Q: What does HSE06 with spin–orbit coupling give for conduction-band electrons in Ba$_2$ZnF$_6$ in Cmce, No. 64?
A: The highest power factor over relaxation time (300 K) is 3.2 ×10¹⁰ W/(m K² s), the highest power factor over relaxation time (600 K) is 8.6 ×10¹⁰ W/(m K² s) and the highest power factor over relaxation time (900 K) is 15 ×10¹⁰ W/(m K² s).

Q: What does HSE06 with spin–orbit coupling give for p-type transport in ordered CdSnAs$_{1.5}$P$_{0.5}$ in C2, No. 5?
A: The highest power factor over relaxation time (with a coefficient of at least 100 microvolt per K, 300 K) is 6.0 ×10¹⁰ W/(m K² s) and the highest power factor over relaxation time (with a coefficient of at least 100 microvolt per K, 600 K) is 27 ×10¹⁰ W/(m K² s).

Task: estimate the r2SCAN with spin–orbit coupling result for conduction-band electrons in MgGa$_2$SiN$_4$ in I-42m, No. 121.
Answer: highest power factor over relaxation time (300 K) 2.2 ×10¹⁰ W/(m K² s), highest power factor over relaxation time (600 K) 5.9 ×10¹⁰ W/(m K² s) and highest power factor over relaxation time (900 K) 11 ×10¹⁰ W/(m K² s)

Task: estimate the HSE06 with spin–orbit coupling result for conduction-band electrons in Zn$_2$MoO$_4$(SeO$_3$) in P2$_1$, No. 4.
Answer: highest power factor over relaxation time (300 K) 8.6 ×10¹⁰ W/(m K² s), highest power factor over relaxation time (600 K) 14 ×10¹⁰ W/(m K² s) and highest power factor over relaxation time (900 K) 14 ×10¹⁰ W/(m K² s)

Task: estimate the HSE06 with spin–orbit coupling result for p-type transport in sulvanite-type copper vanadium telluride.
Answer: highest power factor over relaxation time (300 K) 5.9 ×10¹⁰ W/(m K² s), highest power factor over relaxation time (600 K) 20 ×10¹⁰ W/(m K² s) and highest power factor over relaxation time (900 K) 36 ×10¹⁰ W/(m K² s)

Q: What does r2SCAN with spin–orbit coupling give for holes in Sc2TeO6 in P321 (remark: The holes are so heavy that they may hop rather than move in bands, which the calculation assumes)?
A: The highest power factor over relaxation time (300 K) is 5.8 ×10¹⁰ W/(m K² s), the highest power factor over relaxation time (600 K) is 7.5 ×10¹⁰ W/(m K² s) and the highest power factor over relaxation time (900 K) is 8.2 ×10¹⁰ W/(m K² s).

Q: What does r2SCAN with spin–orbit coupling give for conduction-band electrons in Bi$_2$Sb$_2$S$_3$ in R-3m, No. 166 (remark: The undoped crystal's own electrons and holes change the coefficient by 10 μV/K or more up to 10¹⁸ per cm³ at 300 K, up to 10¹⁹ at 600 K and up to 10²⁰ at 900 K, and the second set's often at heavier doping and lower temperature too. Those values hang on the gap, and on giving electrons and holes the same relaxation time. r2SCAN usually makes a gap too narrow. HSE06 gives these bands a gap of 0.20 eV)?
A: The highest power factor over relaxation time (300 K) is 19 ×10¹⁰ W/(m K² s), the highest power factor over relaxation time (600 K) is 44 ×10¹⁰ W/(m K² s) and the highest power factor over relaxation time (900 K) is 57 ×10¹⁰ W/(m K² s).

Q: What does HSE06 with spin–orbit coupling give for p-type transport in calcium pyrosulfate in P-1, No. 2 (remark: The holes are so heavy that they may hop rather than move in bands, which the calculation assumes)?
A: The highest power factor over relaxation time (300 K) is 2.2 ×10¹⁰ W/(m K² s), the highest power factor over relaxation time (600 K) is 2.2 ×10¹⁰ W/(m K² s) and the highest power factor over relaxation time (900 K) is 2.4 ×10¹⁰ W/(m K² s).